Simulation summary

[RPBE] diffusion of the pair of substitutional P and a vacancy on Si sites along the coincidence interface of tetragonal WSi2(110) with Ti-terminated TiN(111), matched at 4:9 surface cells, rotated by 0.2°, TiN strained by 1.2% and 0.4% (remark: the same calculation in r2SCAN missed its lab check; an idealized interface): [1̄11] migration barrier = 2.48 eV, activation energy for in-plane migration normal to [1̄11] = 2.48 eV, migration barrier along the easiest direction, referenced to bulk = 1.59 eV, migration barrier in the easiest direction minus the bulk's, plus the segregation energy = 0.45 eV
[transition-state theory on r2SCAN+rVV10] α-AlF₃ (112̄0) surface, ligand transfer F* + B(CH3)3 → CH3* + BF(CH3)2, which hands CH3 to a top Al atom (originally bonded to 5 F), 1.39 nm² cell (remark: this method missed its lab check on barriers; the products lie above the transition state): log10 of the reaction rate per free site (s⁻¹) from the gas at 1 Torr and 150 °C = 2.5, log10 of the reaction rate per free site (s⁻¹) from the gas at 1 Torr and 250 °C = 2.0, log10 of the reaction rate per free site (s⁻¹) from the gas at 1 Torr and 350 °C = 1.7, log10 of the rate constant (s⁻¹) from the adsorbed state at 150 °C = 8.9, log10 of the rate constant (s⁻¹) from the adsorbed state at 250 °C = 9.9, log10 of the rate constant (s⁻¹) from the adsorbed state at 350 °C = 10.6
[r2SCAN] β-gallium oxide [C2/m, no. 12], defect pair of a substitutional zinc impurity at the gallium site and a substitutional hafnium impurity at the gallium site (ZnGa–HfGa), in its lowest form at each charge (remark: not checked against measurements): lowest principal value of the force dipole tensor at defect charge q = 0 (positive when it dilates the crystal) = 11.7 eV, median of the three elastic dipole tensor eigenvalues for the defect with charge 0 (positive when the crystal tends to expand) = 13.3 eV, largest principal value of the elastic dipole tensor in charge state 0 (positive for lattice expansion) = 13.5 eV
[HSE06] 3C-silicon carbide, substitutional silver impurity at the silicon site (AgSi), 3C polytype, charge -1, spin 1, about C3v symmetry, nucleus: C with 4 Si at 1.87 to 1.89 Å, 2.91 Å from the atom with the most spin, mean of 3 alike: ¹³C hyperfine tensor eigenvalue with the smallest absolute value = 2.32 MHz, intermediate-magnitude principal value of the ¹³C hyperfine tensor = 2.36 MHz, principal ¹³C hyperfine coupling constant of largest magnitude = 6.03 MHz, part of the ¹³C hyperfine constant a_iso due to core-electron spin polarization = -1.19 MHz
[HSE06-D3//r2SCAN+rVV10] O₂ adsorbate on the clean (110) face of rutile-structured GeO₂, coverage 0.93 per nm², intact (remark: not checked against measurements; depends on the slab's thickness): adsorption energy (negative if bound) = -0.19 eV
[PBEsol ΔSCF on r2SCAN+rVV10 geometries] bare Ge(100) slab with p(2×2) dimer buckling, Mo atom (in MoO2; bonded to 2 O, and to 2 Ge of the surface) of the adsorbed product of the step MoO2Cl* → MoO2* + Cl* (earlier: MoO2Cl2 dissociates at its bond to Cl), coverage 0.78 per nm² (remark: its lab check passed, but had no case like this; its calibration, in a metal, may not carry over; the product may have lower forms; less sure, as electrons probably drifted into a level that the hole pulls down; less sure for a transition metal in a compound): Mo 3d5/2 core-level binding energy (CLBE, from the surface's pre-adsorption vacuum level, aligned to one measured peak) = 233.40 eV
[PBEsol + harmonic transition-state theory on rescaled r2SCAN geometries and vibrations] molybdenum phosphide [P6̄m2, no. 187], Clᵢ diffusion, on the way Cl takes a site of P and pushes that atom out, in the fastest direction, along [001], under 1 bar of Cl2, as if the solution stayed dilute and no compound formed (remark: not checked against measurements; the small cell strains the saddle, raising its energy; one saddle of the network is mostly a move of host atoms, with an assumed prefactor; reaching this path from the most stable site may cost more): log10 P (permeability in atoms/m/s, T = 100 °C) = -101.3, log10 P (permeability in atoms/m/s, T = 400 °C) = -48.1, log10 P (permeability in atoms/m/s, T = 800 °C) = -23.4
[binary-encounter-Bethe (BEB) theory on G0W0 levels//ωB97X-D3(BJ)] gaseous SiMe(OH), name: hydroxo(methyl)silicon (remark: not checked against measurements): kiz (Maxwellian, Te = 2 eV) = 3.9e-16 m³/s, kiz (Maxwellian, Te = 3 eV) = 2.5e-15 m³/s, kiz (Maxwellian, Te = 5 eV) = 1.4e-14 m³/s, kiz (Maxwellian, Te = 10 eV) = 6.6e-14 m³/s
[r2SCAN] amorphous indium-zinc oxide (1:2 In:Zn), Zn atom (neighbours O at 1.95, 1.95 and 2.01 Å; H at 1.60 Å; nearest metal Zn at 2.67 Å; 1.6 Å from the defect) at an O vacancy holding one H (charge -1; as H on metal; the missing O was bonded to 4 Zn; nearest metals Zn at 1.7 Å, Zn at 1.7 Å, Zn at 1.9 Å, Zn at 2.3 Å and Zn at 3.2 Å) (remark: such values missed their lab check; a learned potential made the glass; it may ionize in a larger cell; metals trap two of the electrons, and in HSE06 such forms are almost never as stable as charge +1; the sign means little, as η is near 1): ⁶⁷Zn C_Q = 18.1 MHz, asymmetry parameter η of the electric field gradient tensor = 0.89
[ωB97M-V/C-PCM//B3LYP-D4] the aqueous cleavage of the Si-C bond of Si(OH)3-CH3 (a cluster model of a low-k organosilicate) by water, 2 further explicit waters, in pure water, direct path with no adduct (remark: this method missed its lab check; the change with temperature is unreliable): common logarithm of the transition-state theory (TST) rate per bond per second in pure water at 80 °C = -21.7, common logarithm of the transition-state theory (TST) rate per bond per second in pure water at 160 °C = -17.2
[RPBE on r2SCAN geometries] N2 Ta1 Ti1 [I4₁/amd, no. 141], diffusion of the Ga_N-V_N complex, an ordered alloy (remark: the same calculation in r2SCAN missed its lab check): activation energy for diffusion with a frozen-in vacancy concentration = 2.00 eV
[rev-vdW-DF2 on r2SCAN+rVV10 geometries] non-crystalline Ta₂O₅, one Kr atom, at one cell's lowest site, centred 2.81 Å from the nearest atom of the undisturbed glass, closest contact Kr to O 2.96 Å (remark: not checked against measurements; a learned potential made the glass): incorporation energy E_inc (free-gas reference, negative means bound) = 0.27 eV
[RPBE//rev-vdW-DF2] atomic F adsorbed on Si-terminated tetragonal WSi2(112) precovered with 12.9 O per nm², 1.24 nm² cell (remark: the same calculation in rev-vdW-DF2 missed its lab check on clean surfaces; the surface itself rearranges; may include a further rebuilding of the surface): adsorption energy E_ads (negative = bound) = -5.27 eV, ΔΔE_ads vs. clean surface (positive = weaker binding) = -0.01 eV
[rev-vdW-DF2] a-SiO₂ (4.1 OH/nm²), band of the Si-O stretch of OH bonded to Ru and Si (one mode per cell) at the reacting site before the step O-H* + O-Ru(EtCp)* → (O)2Ru* + EtCpH (earlier: Ru(EtCp)(dmpd) binds at O-H and loses dmpd as Hdmpd; dmpd = 2,4-dimethylpentadienyl), 1.5 nm² cell (remark: not checked against measurements; one small patch, and a learned potential made the glass): out-of-plane IR intensity per cell = 0.5 km/mol
[DD-PBE0 on HSE06 geometries] wurtzite GaN [P63mc], Sc on Ga's site next to interstitial F, charge 0, spin 1/2, about Cs symmetry, nucleus: Sc with 1 F at 1.94 Å and 4 N at 2.04 to 2.46 Å, part of the defect, 3.12 Å from the atom with the most spin (remark: transition-metal guests' couplings missed their lab check; this charge is never the stable one): ⁴⁵Sc isotropic hfc constant = -7.76 MHz, b(⁴⁵Sc) (where A∥ = a + 2b) = 0.70 MHz
[PBEsol ΔSCF on HSE06 geometries] SiO2 on Si3N4, Si atom (bonded to 3 N at 1.76 to 1.78 Å; 1.8 Å from the defect's centre; 6.5 Å into the amorphous Si3N4 from the interface) at an N vacancy (charge -3; 6.2 Å into the amorphous Si3N4 from the interface) in a stack (remark: atoms' shifts narrowly missed their lab check; one small model of the interface; not converged with the cell's size; the frozen core made Si's shifts 12% too large in test molecules): Si 2p core-level shift relative to the same atom in the defect-free structure = -2.83 eV, Si 2p ΔBE, initial-state part (with defect minus without, same atom) = -2.29 eV, final-state relaxation contribution to the Si 2p BE shift vs. the same atom with no defect = -0.54 eV
[RPBE-D3(0) on r2SCAN+rVV10 geometries] one Se atom + pristine 1L-MoS₂ (1H phase, no substrate) (remark: barely checked against measurements): adsorption energy at the most favorable site (isolated-atom reference, positive if exothermic) = 1.52 eV
[ωB97M-V/SMD//B3LYP-D4] second transition state in the aqueous cleavage of the Si-N bond of Si(NH2)2(OH)-NH2 (a cluster model of silicon nitride) by two HF, 3 further explicit waters, etchant at 1 mol/L, its parts already together, associative path; at this point: H transfer: Wiberg bond order (WBO) of the silicon–nitrogen bond to the leaving group = 0.42, partial charge on the central Si from IAO population analysis = 1.84 e, charge of the departing N atom in the intrinsic atomic orbital basis = -0.77 e
[HSE06 on r2SCAN geometries] H/Si(110) (initially one H atop each surface Si) with 0.8 × 10¹⁴ cm⁻² of the H replaced by F, recoil ejection of SiF from the surface, kick along the outward normal to the group SiF as a whole, which has 3 Si-Si bonds to the surface and whose Si lies 1.31 Å below the highest atom, 1.25 nm² cell at 0 K (remark: the same calculation in r2SCAN missed its lab check on differences between elements' cohesive energies): energy to remove a neutral SiF fragment to infinity without any relaxation = 6.66 eV
[r2SCAN-D4//ωB97X-D3(BJ)] reactant complex of the gas-phase abstraction Ti(CH3CH(CH3)O)4 + OH → Ti(CH3CH(CH3)O)3(CH3C(CH3)O) + H2O, doublet (remark: not checked against measurements): enthalpy change from the free reactants at 298 K = -32.5 kJ/mol
[HISS] interstitial Ga near the interface of amorphous Al2O3 on amorphous InGaZn4O7, 4.6 Å into the amorphous Al2O3 from interface 2, bonded to 4 O at charge +3, bonded to 1 O at charge +1, Fermi level at the VBM of amorphous InGaZn4O7, against α-Ga (remark: one site in one model; a hybrid's energy for a metal is a doubtful reference; not checked against measurements): E^f (q = +2) = -4.44 eV, E^f (q = +1) = -1.44 eV
[r2SCAN+rVV10 on rev-vdW-DF2 geometries] bare (1̄11)-oriented monoclinic HfO₂ surface, ordered monolayer of the thiol C6HF5S (R-SH → RS* + H*, R = pentafluorophenyl, H* on a surface anion), 3.44 molecules per nm², 3 per cell (remark: this kind of calculation missed its lab check; such changes were mostly too negative; protons moved, so the layer isn't quite the equation's product): WF shift vs. uncoated substrate (flat-band vacuum-level step) = 0.44 eV
[r2SCAN+rVV10] tetragonal (P42/nmc) HfO2 with Tb on 6.25% of the cation sites and compensating vacancies on 1.56% of the O sites, stress-free, one quasi-random Hf30Tb2O63 cell: average Born effective charge of Tb = 4.02 e, average Born effective charge of Hf = 5.25 e, average Born effective charge of O = -2.63 e
[TASK on r2SCAN geometries] In2O3 (Ia-3) with P on 3.12% of the In sites (9.5×10²⁰ cm⁻³), periodic array of neutral dopants, site beside 6 O, at the undoped r2SCAN lattice, site symmetry 2, no spin-orbit coupling (remark: not checked against measurements): impurity scattering potential for electrons (rms matrix element times cell volume) at q = 0.62 Å⁻¹ and 1.21 eV from the conduction band edge = 12 eV Å³
[r2SCAN] P-4m2 GaAlAs₂ doped with 1.4×10²¹ cm⁻³ O (6.25% of the As sites), ordered alloy, periodic array of neutral dopants, at the undoped r2SCAN lattice, site symmetry mm2, no spin-orbit coupling (remark: not checked against measurements; another form is close in energy, and other methods may prefer it): computed mean energy of the minority-spin in-gap impurity band above the valence band maximum = 1.48 eV, computed low-energy edge of the spin-minority impurity band (IB) in the forbidden gap, measured from the VB top = 0.95 eV, computed energy above Ev of the top of the minority-spin impurity band in the band gap = 1.64 eV, minority-spin in-gap impurity band filling = 1 %, fraction of the minority-spin in-gap impurity band localized on O = 7 %, in-gap IB weight on the NN atoms of O (minority spin, ↓) = 41 %
[HSE06] β-silicon nitride, substitutional vanadium impurity at the silicon site, charge -1, spin 1, about Cs symmetry, nucleus: Si with 4 N at 1.69 to 1.75 Å, 3.16 Å from the atom with the most spin, mean of 2 alike: Voronoi atomic spin population ρ = 0.006 electrons, Ns↑ − Ns↓ in the atom's PAW sphere = 0.002 electrons, p contribution to the site's PAW-sphere spin magnetisation = 0.003 electrons, d contribution to the site's PAW-sphere spin magnetisation = 0.001 electrons
[r2SCAN ΔSCF on r2SCAN+rVV10 geometries] hydroxylated α-Al₂O₃(0001) surface with 15.3 bridging OH groups per nm², N atom (in a molecule with no bond to the surface; bonded to H, C and Si; donating an H bond to O) of intact adsorbed SiH2(NHtBu)2, coverage 0.73 per nm² (remark: not checked against measurements): core-level N 1s binding-energy shift (relative to N bonded to H, C and Si in gaseous SiH2(NHtBu)2) = -1.10 eV, initial-state part of the N 1s shift (relative to N bonded to H, C and Si in gaseous SiH2(NHtBu)2) = -0.21 eV, final-state (screening) part of the N 1s shift (relative to N bonded to H, C and Si in gaseous SiH2(NHtBu)2) = -0.89 eV
[r2SCAN+rVV10] amorphous Na2Si2O5, reaction Na-O + NH3 → Na-NH2 + H-O of one molecule with one Na-O bond, at one 2.27 Å bond picked for a low transition state, with the attacked Na bonded to 4 O, and the leaving O to 1 Si and 3 Na at angles of 88°, 120° and 139° to the bond (remark: this method missed its lab check on reaction energies; a learned potential made the glass; other bonds change too; the search is unsure in glasses with a metal; includes a lasting rearrangement of the glass): reaction energy ΔE referenced to the isolated molecule and the bare glass, negative if favorable = 0.14 eV
[LAK on r2SCAN geometries] amorphous indium-zinc oxide (2:1 In:Zn), O atom (bonded to 1 In and 3 Zn; 3.13 Å from the defect) at an O vacancy (charge 0; the missing O was bonded to 1 In and 3 Zn; nearest metals Zn at 1.9 Å, In at 2.2 Å, Zn at 2.3 Å, Zn at 2.3 Å and In at 3.3 Å) (remark: such values missed their lab check; a learned potential made the glass; includes a lasting rearrangement of the glass): oxygen-17 quadrupolar coupling C_Q = 2.71 MHz
[rev-vdW-DF2] HCOO adsorbed on Ru(101̄5) with a precoverage of 5.9 C₂H₅ nm⁻², 1.35 nm² cell (remark: the layer rearranges into a higher form than its reference, and a lower one may exist; the layer has a lower arrangement that the search missed; the search may have missed a lower arrangement of the layer): total net Bader charge summed over the adsorbate atoms = -0.65 e, ΔWF on adsorption = -0.20 eV, highest unscaled harmonic adsorbate frequency ω_max = 2909 cm-1
[PBEsol on rescaled r2SCAN geometries] iridium [Fm3̄m, no. 225], freestanding 3.11-nm-thick (111)-oriented thin film, 14 atomic layers, with 7.8 F atoms/nm² adsorbed in an ordered layer on the top face, 300 K, current along [1-21] (remark: not checked against measurements): ballistic conductance per unit width = 61.5 G₀/nm, ballistic Landauer conductance per cross-sectional area G/A = 1.54 ×10¹⁵ S/m², ratio of ballistic conductance per cross-sectional area to that of the bulk = 0.760, electrical conductivity normalized to the bulk value for the same constant relaxation time = 0.594, ballistic conductance relative to the clean film along the same crystal direction = 0.908
[DD-r2SCAN] hafnium silicate [I4₁/amd, no. 141], substitutional cobalt impurity at the hafnium site (CoHf), net spin 3 μB at charge -2 and 2 μB at charge -3 (remark: such values missed their lab check): free-to-bound emission linewidth at 0 K (hole capture in charge state -3) = 0.55 eV